DFT results

rev-vdW-DF2 run on CH3CH(CH3)NH2 adsorbed on Al/Cu-terminated η2-CuAl(001) (axes b < c < a) (remark: this method missed its lab check on binding energies) finished: harmonic ΔG_ads at 200 °C, 10 Pa = -0.13 eV, harmonic ΔG_ads at 300 °C, 10 Pa = 0.13 eV, harmonic ΔG_ads at 400 °C, 10 Pa = 0.38 eV
optB88-vdW//rev-vdW-DF2 run on Al(C₂H₅)₂Cl on Al-terminated D0₂₃-ZrAl₃(110) (remark: the same calculation in rev-vdW-DF2 missed its lab check on binding energies; some starts fell apart, so it may be short-lived) finished: harmonic ΔG_ads at 200 °C, 10 Pa = -0.26 eV, harmonic ΔG_ads at 300 °C, 10 Pa = 0.02 eV, harmonic ΔG_ads at 400 °C, 10 Pa = 0.29 eV
optB88-vdW//rev-vdW-DF2 run on Al(CH₂CHCH₂)I₂ on the Al-terminated (100) surface of NiAl (remark: the same calculation in rev-vdW-DF2 missed its lab check on binding energies) finished: harmonic ΔG_ads at 200 °C, 10 Pa = -2.31 eV, harmonic ΔG_ads at 300 °C, 10 Pa = -1.99 eV, harmonic ΔG_ads at 400 °C, 10 Pa = -1.67 eV
r2SCAN+rVV10//rev-vdW-DF2 run on Al(Me-amd)(C₂H₅)₂ on the Al/Ru-terminated RuAl(110) surface, Me-amd: N,N'-dimethylacetamidinate (remark: the same calculation in rev-vdW-DF2 missed its lab check on binding energies; the slab's lower magnetic state isn't used) finished: harmonic ΔG_ads at 200 °C, 10 Pa = -1.06 eV, harmonic ΔG_ads at 300 °C, 10 Pa = -0.70 eV, harmonic ΔG_ads at 400 °C, 10 Pa = -0.33 eV
r2SCAN+rVV10//rev-vdW-DF2 run on CH3CCH adsorbed on Al-terminated Ni2Al3(10-11) (remark: the same calculation in rev-vdW-DF2 missed its lab check on binding energies) finished: harmonic ΔG_ads at 200 °C, 10 Pa = -1.49 eV, harmonic ΔG_ads at 300 °C, 10 Pa = -1.21 eV, harmonic ΔG_ads at 400 °C, 10 Pa = -0.94 eV
rev-vdW-DF2 run on Ni(dmap)2 adsorbed on Ni/Si-terminated NiSi(111), dmap: 1-dimethylamino-2-propoxide (remark: this method missed its lab check on binding energies; some starts fell apart, so it may be short-lived) finished: harmonic ΔG_ads at 200 °C, 10 Pa = -3.36 eV, harmonic ΔG_ads at 300 °C, 10 Pa = -3.08 eV, harmonic ΔG_ads at 400 °C, 10 Pa = -2.81 eV
rev-vdW-DF2 run on Cu(Me-amd) adsorbed on Al/Cu-terminated θ-CuAl2(101), Me-amd: N,N'-dimethylacetamidinate (remark: this method missed its lab check on binding energies) finished: harmonic ΔG_ads at 200 °C, 10 Pa = -3.19 eV, harmonic ΔG_ads at 300 °C, 10 Pa = -2.89 eV, harmonic ΔG_ads at 400 °C, 10 Pa = -2.58 eV
r2SCAN+rVV10//rev-vdW-DF2 run on PtI₂* on Pt(111) (remark: the same calculation in rev-vdW-DF2 missed its lab check on binding energies) finished: harmonic ΔG_ads at 200 °C, 10 Pa = -3.59 eV, harmonic ΔG_ads at 300 °C, 10 Pa = -3.32 eV, harmonic ΔG_ads at 400 °C, 10 Pa = -3.05 eV
optB88-vdW//rev-vdW-DF2 run on PF₃ on the Si-terminated (110) surface of Mo₅Si₃ (remark: the same calculation in rev-vdW-DF2 missed its lab check on binding energies) finished: harmonic ΔG_ads at 200 °C, 10 Pa = 0.04 eV, harmonic ΔG_ads at 300 °C, 10 Pa = 0.29 eV, harmonic ΔG_ads at 400 °C, 10 Pa = 0.54 eV
r2SCAN+rVV10//rev-vdW-DF2 run on CH2CO adsorbed on Ir(100) (remark: the same calculation in rev-vdW-DF2 missed its lab check on binding energies) finished: harmonic ΔG_ads at 200 °C, 10 Pa = -1.33 eV, harmonic ΔG_ads at 300 °C, 10 Pa = -1.04 eV, harmonic ΔG_ads at 400 °C, 10 Pa = -0.76 eV
r2SCAN+rVV10//rev-vdW-DF2 run on MoO₂I* on tetragonal MoSi₂(110) (Mo/Si termination) (remark: the same calculation in rev-vdW-DF2 missed its lab check on binding energies) finished: harmonic ΔG_ads at 200 °C, 10 Pa = -3.51 eV, harmonic ΔG_ads at 300 °C, 10 Pa = -3.21 eV, harmonic ΔG_ads at 400 °C, 10 Pa = -2.91 eV
rev-vdW-DF2 run on C₂H₂ on the Co/Si-terminated (110) surface of CoSi₂ (remark: this method missed its lab check on binding energies) finished: harmonic ΔG_ads at 200 °C, 10 Pa = -1.34 eV, harmonic ΔG_ads at 300 °C, 10 Pa = -1.08 eV, harmonic ΔG_ads at 400 °C, 10 Pa = -0.82 eV
optB88-vdW//rev-vdW-DF2 run on AlCl* on Rh(100) (remark: the same calculation in rev-vdW-DF2 missed its lab check on binding energies) finished: harmonic ΔG_ads at 200 °C, 10 Pa = -2.54 eV, harmonic ΔG_ads at 300 °C, 10 Pa = -2.30 eV, harmonic ΔG_ads at 400 °C, 10 Pa = -2.07 eV
r2SCAN+rVV10//rev-vdW-DF2 run on CH₃C(CH₂)CH₃* on Ni(111) (remark: the same calculation in rev-vdW-DF2 missed its lab check on binding energies) finished: harmonic ΔG_ads at 200 °C, 10 Pa = -0.06 eV, harmonic ΔG_ads at 300 °C, 10 Pa = 0.21 eV, harmonic ΔG_ads at 400 °C, 10 Pa = 0.47 eV
optB88-vdW//rev-vdW-DF2 run on CO₂ on the Si/Ti-terminated (0001) surface of Ti₅Si₃ (remark: the same calculation in rev-vdW-DF2 missed its lab check on binding energies; the program warned about an electronic state) finished: harmonic ΔG_ads at 200 °C, 10 Pa = -1.07 eV, harmonic ΔG_ads at 300 °C, 10 Pa = -0.82 eV, harmonic ΔG_ads at 400 °C, 10 Pa = -0.58 eV
optB88-vdW//rev-vdW-DF2 run on SiCl₂I₂ on Si-terminated HfSi(210) (b < c < a setting) (remark: the same calculation in rev-vdW-DF2 missed its lab check on binding energies; a pose with a barely broken bond is lower; some starts fell apart, so it may be short-lived) finished: harmonic ΔG_ads at 200 °C, 10 Pa = -1.09 eV, harmonic ΔG_ads at 300 °C, 10 Pa = -0.82 eV, harmonic ΔG_ads at 400 °C, 10 Pa = -0.56 eV